Computed values

* Er2MgSe4 spinel, interstitial Er (Er_i): r2SCAN+rVV10 with HSE06 band edges (remark: further charges may be stable) N_unpaired (excluding 4f, q = +3) 0.00, N_unpaired (excluding 4f, q = +2) 1
* SrMgSbF (P4/nmm, no. 129), Nd-on-Sr substitution (Nd_Sr): r2SCAN with HSE06 band edges (remark: further charges may be stable) N_unpaired (excluding 4f, q = +1) 0.00, N_unpaired (excluding 4f, q = 0) 1
* CsErZnSe3 (Cmcm, no. 63), Er on the Cs site (Er_Cs): r2SCAN+rVV10 with HSE06 band edges N_unpaired (excluding 4f, q = +2) 0.00, N_unpaired (excluding 4f, q = 0) 0.00, N_unpaired (excluding 4f, q = -1) 1, N_unpaired (excluding 4f, q = -2) 0.00
* ordered Sc0.25Ga0.75N (Cm, no. 8), Ho-on-Sc substitution (Ho_Sc): r2SCAN with HSE06 band edges N_unpaired (excluding 4f, q = +1) 1, N_unpaired (excluding 4f, q = 0) 0.00
* monoclinic Dy2O3 (C2/m, no. 12), Mg-on-Dy substitution (Mg_Dy), Wyckoff 4i, at 0.47 0 0.19 in direct coordinates: r2SCAN with HSE06 band edges N_unpaired (excluding 4f, q = +1) 0.00, N_unpaired (excluding 4f, q = 0) 1, N_unpaired (excluding 4f, q = -1) 0.00
* orthorhombic lead tetraborate (Pmn2_1), Nd-on-Pb substitution: r2SCAN with HSE06 band edges (remark: further charges may be stable) N_unpaired (excluding 4f, q = +1) 0.00, N_unpaired (excluding 4f, q = 0) 1
* PrErH2Cl4 (P-6m2, no. 187), interstitial Er (Er_i): r2SCAN+rVV10 with HSE06 band edges (remark: further charges may be stable) N_unpaired (excluding 4f, q = +3) 0.00, N_unpaired (excluding 4f, q = +2) 1, N_unpaired (excluding 4f, q = +1) 0.00
* NdOCl (P4/nmm, no. 129), interstitial Nd (Nd_i): r2SCAN with HSE06 band edges N_unpaired (excluding 4f, q = +3) 0.00, N_unpaired (excluding 4f, q = +2) 1, N_unpaired (excluding 4f, q = +1) 2, N_unpaired (excluding 4f, q = -2) 1